Relaxed structures from a DFT study of TaC (Fm-3m); in tension along [111]

They can include metastable forms, forms that only their symmetry keeps from distorting, and reference structures, such as a clean host or a free molecule. Many lattices were held, and may come from another functional.

The crystal (TaC), relaxed in r2SCAN with its tensile strain held at 1% and its other strains free:
{"group": "R-3m", "cell": {"a": 3.147, "c": 7.805}, "sites": [["C", "3b", 0, 0, 0.5], ["Ta", "3a", 0, 0, 0]]}

The crystal (TaC), relaxed in r2SCAN with its tensile strain held at 2.5% and its other strains free:
{"group": "R-3m", "cell": {"a": 3.135, "c": 7.921}, "sites": [["C", "3b", 0, 0, 0.5], ["Ta", "3a", 0, 0, 0]]}

The crystal (TaC), relaxed in r2SCAN with its tensile strain held at 5% and its other strains free:
{"group": "R-3m", "cell": {"a": 3.118, "c": 8.114}, "sites": [["C", "3b", 0, 0, 0.5], ["Ta", "3a", 0, 0, 0]]}

The crystal (TaC), relaxed in r2SCAN with its tensile strain held at 7.5% and its other strains free:
{"group": "R-3m", "cell": {"a": 3.1, "c": 8.307}, "sites": [["C", "3b", 0, 0, 0.5], ["Ta", "3a", 0, 0, 0]]}

The crystal (TaC), relaxed in r2SCAN with its tensile strain held at 10% and its other strains free:
{"group": "R-3m", "cell": {"a": 3.084, "c": 8.501}, "sites": [["C", "3b", 0, 0, 0.5], ["Ta", "3a", 0, 0, 0]]}

The crystal (TaC), relaxed in r2SCAN with its tensile strain held at 12.5% and its other strains free:
{"group": "R-3m", "cell": {"a": 3.071, "c": 8.694}, "sites": [["C", "3b", 0, 0, 0.5], ["Ta", "3a", 0, 0, 0]]}

The crystal (TaC), relaxed in r2SCAN with its tensile strain held at 15% and its other strains free:
{"group": "R-3m", "cell": {"a": 3.059, "c": 8.887}, "sites": [["C", "3b", 0, 0, 0.5], ["Ta", "3a", 0, 0, 0]]}

The crystal (TaC), relaxed in r2SCAN with its tensile strain held at 17.5% and its other strains free:
{"group": "R-3m", "cell": {"a": 3.047, "c": 9.08}, "sites": [["C", "3b", 0, 0, 0.5], ["Ta", "3a", 0, 0, 0]]}

The crystal (TaC), relaxed in r2SCAN with its tensile strain held at 20% and its other strains free:
{"group": "R-3m", "cell": {"a": 3.034, "c": 9.273}, "sites": [["C", "3b", 0, 0, 0.5], ["Ta", "3a", 0, 0, 0]]}

The crystal (TaC), relaxed in r2SCAN with its tensile strain held at 22.5% and its other strains free:
{"group": "R-3m", "cell": {"a": 3.023, "c": 9.467}, "sites": [["C", "3b", 0, 0, 0.5], ["Ta", "3a", 0, 0, 0]]}

The crystal (TaC), relaxed in r2SCAN with its tensile strain held at 25% and its other strains free:
{"group": "R-3m", "cell": {"a": 3.012, "c": 9.66}, "sites": [["C", "3b", 0, 0, 0.5], ["Ta", "3a", 0, 0, 0]]}

The crystal (TaC), relaxed in r2SCAN with its tensile strain held at 27.5% and its other strains free:
{"group": "R-3m", "cell": {"a": 3.0, "c": 9.853}, "sites": [["C", "3b", 0, 0, 0.5], ["Ta", "3a", 0, 0, 0]]}

The crystal (TaC), relaxed in r2SCAN with its tensile strain held at 32.5% and its other strains free:
{"group": "R-3m", "cell": {"a": 2.964, "c": 10.239}, "sites": [["C", "3b", 0, 0, 0.5], ["Ta", "3a", 0, 0, 0]]}

The crystal (TaC), relaxed in r2SCAN with its tensile strain held at 35% and its other strains free:
{"group": "R-3m", "cell": {"a": 2.941, "c": 10.433}, "sites": [["C", "3b", 0, 0, 0.5], ["Ta", "3a", 0, 0, 0]]}

The crystal (TaC), relaxed in r2SCAN with its tensile strain held at 37.5% and its other strains free:
{"group": "R-3m", "cell": {"a": 2.924, "c": 10.626}, "sites": [["C", "3b", 0, 0, 0.5], ["Ta", "3a", 0, 0, 0]]}

The crystal (TaC), relaxed in r2SCAN with its tensile strain held at 30% and its other strains free:
{"group": "R-3m", "cell": {"a": 2.982, "c": 10.046}, "sites": [["C", "3b", 0, 0, 0.5], ["Ta", "3a", 0, 0, 0]]}

The crystal (TaC), relaxed in r2SCAN with its tensile strain held at 40% and its other strains free:
{"group": "R-3m", "cell": {"a": 2.905, "c": 10.819}, "sites": [["C", "3b", 0, 0, 0.5], ["Ta", "3a", 0, 0, 0]]}

The crystal (TaC), relaxed in PBEsol with its tensile strain held at 1% and its other strains free:
{"group": "R-3m", "cell": {"a": 3.132, "c": 7.769}, "sites": [["C", "3b", 0, 0, 0.5], ["Ta", "3a", 0, 0, 0]]}

The crystal (TaC), relaxed in PBEsol with its tensile strain held at 2.5% and its other strains free:
{"group": "R-3m", "cell": {"a": 3.12, "c": 7.885}, "sites": [["C", "3b", 0, 0, 0.5], ["Ta", "3a", 0, 0, 0]]}

The crystal (TaC), relaxed in PBEsol with its tensile strain held at 5% and its other strains free:
{"group": "R-3m", "cell": {"a": 3.101, "c": 8.077}, "sites": [["C", "3b", 0, 0, 0.5], ["Ta", "3a", 0, 0, 0]]}

The crystal (TaC), relaxed in PBEsol with its tensile strain held at 7.5% and its other strains free:
{"group": "R-3m", "cell": {"a": 3.085, "c": 8.269}, "sites": [["C", "3b", 0, 0, 0.5], ["Ta", "3a", 0, 0, 0]]}

The crystal (TaC), relaxed in PBEsol with its tensile strain held at 10% and its other strains free:
{"group": "R-3m", "cell": {"a": 3.067, "c": 8.461}, "sites": [["C", "3b", 0, 0, 0.5], ["Ta", "3a", 0, 0, 0]]}

The crystal (TaC), relaxed in PBEsol with its tensile strain held at 12.5% and its other strains free:
{"group": "R-3m", "cell": {"a": 3.053, "c": 8.654}, "sites": [["C", "3b", 0, 0, 0.5], ["Ta", "3a", 0, 0, 0]]}

The crystal (TaC), relaxed in PBEsol with its tensile strain held at 15% and its other strains free:
{"group": "R-3m", "cell": {"a": 3.041, "c": 8.846}, "sites": [["C", "3b", 0, 0, 0.5], ["Ta", "3a", 0, 0, 0]]}

The crystal (TaC), relaxed in PBEsol with its tensile strain held at 17.5% and its other strains free:
{"group": "R-3m", "cell": {"a": 3.026, "c": 9.038}, "sites": [["C", "3b", 0, 0, 0.5], ["Ta", "3a", 0, 0, 0]]}

The crystal (TaC), relaxed in PBEsol with its tensile strain held at 20% and its other strains free:
{"group": "R-3m", "cell": {"a": 3.013, "c": 9.231}, "sites": [["C", "3b", 0, 0, 0.5], ["Ta", "3a", 0, 0, 0]]}

The crystal (TaC), relaxed in PBEsol with its tensile strain held at 22.5% and its other strains free:
{"group": "R-3m", "cell": {"a": 3.001, "c": 9.423}, "sites": [["C", "3b", 0, 0, 0.5], ["Ta", "3a", 0, 0, 0]]}

The crystal (TaC), relaxed in PBEsol with its tensile strain held at 25% and its other strains free:
{"group": "R-3m", "cell": {"a": 2.987, "c": 9.615}, "sites": [["C", "3b", 0, 0, 0.5], ["Ta", "3a", 0, 0, 0]]}

The crystal (TaC), relaxed in PBEsol with its tensile strain held at 27.5% and its other strains free:
{"group": "R-3m", "cell": {"a": 2.972, "c": 9.808}, "sites": [["C", "3b", 0, 0, 0.5], ["Ta", "3a", 0, 0, 0]]}

The crystal (TaC), relaxed in PBEsol with its tensile strain held at 30% and its other strains free:
{"group": "R-3m", "cell": {"a": 2.954, "c": 10.0}, "sites": [["C", "3b", 0, 0, 0.5], ["Ta", "3a", 0, 0, 0]]}

The crystal (TaC), relaxed in PBEsol with its tensile strain held at 32.5% and its other strains free:
{"group": "R-3m", "cell": {"a": 2.933, "c": 10.192}, "sites": [["C", "3b", 0, 0, 0.5], ["Ta", "3a", 0, 0, 0]]}

The crystal (TaC), relaxed in PBEsol with its tensile strain held at 37.5% and its other strains free:
{"group": "R-3m", "cell": {"a": 2.899, "c": 10.577}, "sites": [["C", "3b", 0, 0, 0.5], ["Ta", "3a", 0, 0, 0]]}

The crystal (TaC), relaxed in PBEsol with its tensile strain held at 40% and its other strains free:
{"group": "R-3m", "cell": {"a": 2.878, "c": 10.769}, "sites": [["C", "3b", 0, 0, 0.5], ["Ta", "3a", 0, 0, 0]]}

The crystal (TaC), relaxed in PBEsol with its tensile strain held at 35% and its other strains free:
{"group": "R-3m", "cell": {"a": 2.916, "c": 10.384}, "sites": [["C", "3b", 0, 0, 0.5], ["Ta", "3a", 0, 0, 0]]}

The crystal (TaC), relaxed in RPBE with its tensile strain held at 1% and its other strains free:
{"group": "R-3m", "cell": {"a": 3.171, "c": 7.865}, "sites": [["C", "3b", 0, 0, 0.5], ["Ta", "3a", 0, 0, 0]]}

The crystal (TaC), relaxed in RPBE with its tensile strain held at 2.5% and its other strains free:
{"group": "R-3m", "cell": {"a": 3.159, "c": 7.981}, "sites": [["C", "3b", 0, 0, 0.5], ["Ta", "3a", 0, 0, 0]]}

The crystal (TaC), relaxed in RPBE with its tensile strain held at 5% and its other strains free:
{"group": "R-3m", "cell": {"a": 3.141, "c": 8.176}, "sites": [["C", "3b", 0, 0, 0.5], ["Ta", "3a", 0, 0, 0]]}

The crystal (TaC), relaxed in RPBE with its tensile strain held at 7.5% and its other strains free:
{"group": "R-3m", "cell": {"a": 3.125, "c": 8.371}, "sites": [["C", "3b", 0, 0, 0.5], ["Ta", "3a", 0, 0, 0]]}

The crystal (TaC), relaxed in RPBE with its tensile strain held at 10% and its other strains free:
{"group": "R-3m", "cell": {"a": 3.108, "c": 8.566}, "sites": [["C", "3b", 0, 0, 0.5], ["Ta", "3a", 0, 0, 0]]}

The crystal (TaC), relaxed in RPBE with its tensile strain held at 12.5% and its other strains free:
{"group": "R-3m", "cell": {"a": 3.094, "c": 8.76}, "sites": [["C", "3b", 0, 0, 0.5], ["Ta", "3a", 0, 0, 0]]}

The crystal (TaC), relaxed in RPBE with its tensile strain held at 15% and its other strains free:
{"group": "R-3m", "cell": {"a": 3.083, "c": 8.955}, "sites": [["C", "3b", 0, 0, 0.5], ["Ta", "3a", 0, 0, 0]]}

The crystal (TaC), relaxed in RPBE with its tensile strain held at 17.5% and its other strains free:
{"group": "R-3m", "cell": {"a": 3.069, "c": 9.15}, "sites": [["C", "3b", 0, 0, 0.5], ["Ta", "3a", 0, 0, 0]]}

The crystal (TaC), relaxed in RPBE with its tensile strain held at 20% and its other strains free:
{"group": "R-3m", "cell": {"a": 3.057, "c": 9.344}, "sites": [["C", "3b", 0, 0, 0.5], ["Ta", "3a", 0, 0, 0]]}

The crystal (TaC), relaxed in RPBE with its tensile strain held at 22.5% and its other strains free:
{"group": "R-3m", "cell": {"a": 3.047, "c": 9.539}, "sites": [["C", "3b", 0, 0, 0.5], ["Ta", "3a", 0, 0, 0]]}

The crystal (TaC), relaxed in RPBE with its tensile strain held at 25% and its other strains free:
{"group": "R-3m", "cell": {"a": 3.035, "c": 9.734}, "sites": [["C", "3b", 0, 0, 0.5], ["Ta", "3a", 0, 0, 0]]}

The crystal (TaC), relaxed in RPBE with its tensile strain held at 27.5% and its other strains free:
{"group": "R-3m", "cell": {"a": 3.021, "c": 9.928}, "sites": [["C", "3b", 0, 0, 0.5], ["Ta", "3a", 0, 0, 0]]}

The crystal (TaC), relaxed in RPBE with its tensile strain held at 35% and its other strains free:
{"group": "R-3m", "cell": {"a": 2.967, "c": 10.512}, "sites": [["C", "3b", 0, 0, 0.5], ["Ta", "3a", 0, 0, 0]]}

The crystal (TaC), relaxed in RPBE with its tensile strain held at 37.5% and its other strains free:
{"group": "R-3m", "cell": {"a": 2.952, "c": 10.707}, "sites": [["C", "3b", 0, 0, 0.5], ["Ta", "3a", 0, 0, 0]]}

The crystal (TaC), relaxed in RPBE with its tensile strain held at 40% and its other strains free:
{"group": "R-3m", "cell": {"a": 2.934, "c": 10.902}, "sites": [["C", "3b", 0, 0, 0.5], ["Ta", "3a", 0, 0, 0]]}

The crystal (TaC), relaxed in RPBE with its tensile strain held at 30% and its other strains free:
{"group": "R-3m", "cell": {"a": 3.004, "c": 10.123}, "sites": [["C", "3b", 0, 0, 0.5], ["Ta", "3a", 0, 0, 0]]}

The crystal (TaC), relaxed in RPBE with its tensile strain held at 32.5% and its other strains free:
{"group": "R-3m", "cell": {"a": 2.986, "c": 10.318}, "sites": [["C", "3b", 0, 0, 0.5], ["Ta", "3a", 0, 0, 0]]}
